According to r2SCAN meta-GGA, an O atom (bonded to 3 In and 1 Ga; 3.40 Å from the defect) at an O vacancy (charge 0; the missing O was bonded to 1 In, 1 Ga and 1 Zn; nearest metals In at 1.8 Å, Zn at 1.9 Å, Ga at 2.3 Å, In at 2.9 Å and In at 3.5 Å) in amorphous InGaZnO₄ (remark: such values missed their lab check; a learned potential made the glass) has a NQCC C_Q for ¹⁷O of 3.30 MHz and an EFG asymmetry parameter η of 0.62.